Simulation summary

cubic ordered Mg0.75Cd0.25S (#215) was studied in HSE06 (remark: doubtful: it includes the strain energy of another functional's geometry), where its energy of mixing from MgS and CdS in the F-43m structure equals -0.211 meV/atom.